DFT results

r2SCAN gives hexagonal O₃S [P6₃22] a spectral reflectance at 589 nm of 20.86 %, an index of refraction n for 589 nm light of 2.661, a k at 589 nm of 0.213, an index of refraction n for 193 nm light of 2.453 and a k at 193 nm of 0.453. PBEsol gives tetragonal BaNiO₅PdY [P4mm] (using the BaYCuNiO₅ cell parameters) a spectral reflectance at 589 nm of 37.11 %, an index of refraction n for 589 nm light of 1.867, a k at 589 nm of 1.912, an index of refraction n for 193 nm light of 2.115 and a k at 193 nm of 0.945. PBEsol predicts that hexagonal GaSiZr₆ [P6̄m2] has a spectral reflectance at 589 nm of 57.89 %, an index of refraction n for 589 nm light of 3.361, a k at 589 nm of 3.592, an index of refraction n for 193 nm light of 1.484 and a k at 193 nm of 2.596. PBEsol gives cubic IrMo [Pm3̄m] a spectral reflectance at 589 nm of 64.10 %, an index of refraction n for 589 nm light of 2.718 and an index of refraction n for 193 nm light of 1.053. PBEsol predicts that monoclinic AlS₄W [C2/m] has a spectral reflectance at 589 nm of 42.15 %, an index of refraction n for 589 nm light of 3.270, a k at 589 nm of 2.092, an index of refraction n for 193 nm light of 2.612 and a k at 193 nm of 2.071. PBEsol gives orthorhombic GePdTi [Pnma] (under biaxial strain of -0.5% in the (100) plane) a spectral reflectance at 589 nm of 55.02 %, an index of refraction n for 589 nm light of 3.313, a k at 589 nm of 3.295, an index of refraction n for 193 nm light of 1.546 and a k at 193 nm of 2.021. r2SCAN predicts that tetragonal InNi₄Si₃Y₂ [P4̄m2] has a spectral reflectance at 589 nm of 46.52 %, an index of refraction n for 589 nm light of 2.531, a k at 589 nm of 2.542, an index of refraction n for 193 nm light of 1.860 and a k at 193 nm of 2.185. PBEsol gives orthorhombic BiCu₂H₄S₂Sb [Amm2] a spectral reflectance at 589 nm of 51.70 %, an index of refraction n for 589 nm light of 4.462, a k at 589 nm of 2.667, an index of refraction n for 193 nm light of 1.329 and a k at 193 nm of 1.924. r2SCAN gives tetragonal AuCo₄Ga₅ [P4/mmm] a spectral reflectance at 589 nm of 48.67 %, an index of refraction n for 589 nm light of 2.769, a k at 589 nm of 2.716, an index of refraction n for 193 nm light of 2.225 and a k at 193 nm of 2.502. MVS predicts that tetragonal Al₄AsGaN₄ [I4̄m2] (uniaxial strain ∥ [001]: -1.5%) (remark: doubtful) has a spectral reflectance at 589 nm of 8.071 %, an index of refraction n for 589 nm light of 1.757 and a k at 589 nm of 0.210. HSE06+BSE predicts that trigonal CSi [P3m1] (applied [112̄0]–[0001] shear of +2.25%) has a spectral reflectance at 589 nm of 21.63 % and an index of refraction n for 589 nm light of 2.739. When unstrained CSi (hexagonal, P63mc) is measured, the refractive index is 2.63 (300 K). r²SCAN+rVV10 predicts that PbNbO3 [Pm-3m] (on the lattice of PbTiO3) has a spectral reflectance at 589 nm of 67.19 %, an index of refraction n for 589 nm light of 0.350, a k at 589 nm of 1.563, an index of refraction n for 193 nm light of 2.509 and a k at 193 nm of 1.739. PBEsol predicts that hexagonal AlC₂LiNb₄ [P6̄m2] (using the Nb₄ZnAlC₂ cell parameters) has a spectral reflectance at 589 nm of 43.02 %, an index of refraction n for 589 nm light of 3.184, a k at 589 nm of 2.201, an index of refraction n for 193 nm light of 1.865 and a k at 193 nm of 2.080. PBEsol gives tetragonal Mn₈Pt [I4/mmm] a spectral reflectance at 589 nm of 71.33 %, an index of refraction n for 589 nm light of 3.976, a k at 589 nm of 5.542, an index of refraction n for 193 nm light of 1.010 and a k at 193 nm of 2.222. r2SCAN gives tetragonal In₄Mn₄Nb₃Ta₅ [I4mm] (P = 5 GPa) a spectral reflectance at 589 nm of 58.44 %, an index of refraction n for 589 nm light of 4.469, a k at 589 nm of 3.619, an index of refraction n for 193 nm light of 1.377 and a k at 193 nm of 2.742. PBEsol predicts that Sc3VO6 [R3] has a spectral reflectance at 589 nm of 17.43 %, an index of refraction n for 589 nm light of 2.294 and an index of refraction n for 193 nm light of 2.256. r²SCAN+rVV10 predicts that cubic GeSiV₆ [Pm3̄] (P = 6 GPa) has a spectral reflectance at 589 nm of 60.21 %, an index of refraction n for 589 nm light of 3.936, a k at 589 nm of 3.900, an index of refraction n for 193 nm light of 1.792 and a k at 193 nm of 2.178. HLE17 gives GeSnTe2 [P4/mmm] (+1.5% shear strain between [001] and [110]) a spectral reflectance at 589 nm of 68.69 %, an index of refraction n for 589 nm light of 3.992, a k at 589 nm of 5.107, an index of refraction n for 193 nm light of 1.431 and a k at 193 nm of 0.858. r2SCAN gives Cs5AuO2Se [P4/mmm] (on the lattice of Cs5AuO2Te) a spectral reflectance at 589 nm of 12.08 %, an index of refraction n for 589 nm light of 2.064, a k at 589 nm of 0.042, an index of refraction n for 193 nm light of 1.384 and a k at 193 nm of 0.842. mTASK predicts that tetragonal Ag₃AlLa₂Sn₄ [P4̄m2] has a spectral reflectance at 589 nm of 52.35 %, an index of refraction n for 589 nm light of 3.490, a k at 589 nm of 3.023, an index of refraction n for 193 nm light of 1.100 and a k at 193 nm of 1.966. HSE06+BSE predicts that trigonal CdGeO₅Sc₂ [P3m1] (using the Sc₂ZnGeO₅ cell parameters) has a spectral reflectance at 589 nm of 20.59 % and an index of refraction n for 589 nm light of 2.661. PBEsol predicts that rhombohedral B₂Ga₂N₅Y [R3m] has a spectral reflectance at 589 nm of 25.07 %, an index of refraction n for 589 nm light of 3.002, a k at 589 nm of 0.085, an index of refraction n for 193 nm light of 2.396 and a k at 193 nm of 1.058. TM gives rhombohedral F₆PdZr [R3̄] a spectral reflectance at 589 nm of 3.600 %, an index of refraction n for 589 nm light of 1.468, a k at 589 nm of 0.009, an index of refraction n for 193 nm light of 1.557 and a k at 193 nm of 0.130. LDA predicts that tetragonal CdP₂Sn [P4̄m2] has a spectral reflectance at 589 nm of 32.98 %, an index of refraction n for 589 nm light of 3.490, a k at 589 nm of 0.817, an index of refraction n for 193 nm light of 1.094 and a k at 193 nm of 2.476. In experiments on CdP2Sn (chalcopyrite, I-42d), the refractive index is 3.1 (at 1600 nm).